First-principles data

## gaseous RuOF3⁻, singlet, anion of: trifluorooxoruthenium
PBE0-D3(BJ)//ωB97X-D3(BJ) results
remark: a ground state's spin is unsure
singlet–triplet electronic energy gap (ET − ES): 0.08 eV
quintet energy relative to the singlet without ZPE or thermal corrections: 0.15 eV

## gaseous Ru(OAc)3⁻, singlet, anion of: tris(acetato)ruthenium
PBE0-D3(BJ)//ωB97X-D3(BJ) results
singlet–triplet electronic energy gap (ET − ES): 0.20 eV

## gaseous TaHF3⁻, singlet, anion of: trifluorohydridotantalum
r²SCAN-D4//ωB97X-D3(BJ) results
singlet–triplet electronic energy gap (ET − ES): 0.28 eV

## gaseous HfCp(OMe), name: (cyclopentadienyl)(methoxo)hafnium
PBE0-D3(BJ)//ωB97X-D3(BJ) results
singlet–triplet electronic energy gap (ET − ES): 0.11 eV

## gaseous RhF4⁺, singlet, cation of: rhodium tetrafluoride
r²SCAN-D4//ωB97X-D3(BJ) results
remark: a ground state's spin is unsure
singlet–triplet electronic energy gap (ET − ES): -0.02 eV

## gaseous Ta(NtBu)Cl, name: (tert-butylimido)chlorotantalum
r²SCAN-D4//ωB97X-D3(BJ) results
singlet–triplet electronic energy gap (ET − ES): 0.04 eV

## gaseous Ta(NtBu)Br, name: bromo(tert-butylimido)tantalum
ωB97M-V//ωB97X-D3(BJ) results
remark: a ground state's spin is unsure; spin-contaminated
singlet–triplet electronic energy gap (ET − ES): 0.14 eV

## gaseous IrMe2⁻, singlet, anion of: dimethyliridium
B2GP-PLYP-D3(BJ)//ωB97X-D3(BJ) results
remark: a ground state's spin is unsure
singlet–triplet electronic energy gap (ET − ES): 0.48 eV

## gaseous Mo(CO)(NO)⁻, singlet, anion of: carbonyl(nitrosyl)molybdenum
B2GP-PLYP-D3(BJ)//ωB97X-D3(BJ) results
remark: the triplet is spin-contaminated, so the true gap may differ much
singlet–triplet electronic energy gap (ET − ES): 1.22 eV

## gaseous MoCpCl(CO)2, name: dicarbonylchloro(cyclopentadienyl)molybdenum
PBE0-D3(BJ)//ωB97X-D3(BJ) results
remark: a ground state's spin is unsure
singlet–triplet electronic energy gap (ET − ES): 0.07 eV

## gaseous PtS2, name: platinum disulfide
B2GP-PLYP-D3(BJ)//ωB97X-D3(BJ) results
singlet–triplet electronic energy gap (ET − ES): 0.54 eV

## gaseous Pt(O2CH)⁻, singlet, rearranged, anion of: (formato)platinum
B2GP-PLYP-D3(BJ)//ωB97X-D3(BJ) results
singlet–triplet electronic energy gap (ET − ES): 0.59 eV

## gaseous Ir(CNMe)⁻, singlet, anion of: (methyl isocyanide)iridium
ωB97M-V//ωB97X-D3(BJ) results
singlet–triplet electronic energy gap (ET − ES): 0.47 eV

## gaseous LaCl, name: lanthanum monochloride
B2GP-PLYP-D3(BJ)//ωB97X-D3(BJ) results
remark: a ground state's spin is unsure
singlet–triplet electronic energy gap (ET − ES): 0.10 eV

## gaseous Os(OH)3⁻, singlet, anion of: trihydroxoosmium
PBE0-D3(BJ)//ωB97X-D3(BJ) results
remark: a ground state's spin is unsure
singlet–triplet electronic energy gap (ET − ES): 0.18 eV
quintet energy relative to the singlet without ZPE or thermal corrections: 0.39 eV

## gaseous HfCp2Cl⁻, singlet, anion of: chlorobis(cyclopentadienyl)hafnium
B2GP-PLYP-D3(BJ)//ωB97X-D3(BJ) results
singlet–triplet electronic energy gap (ET − ES): 0.32 eV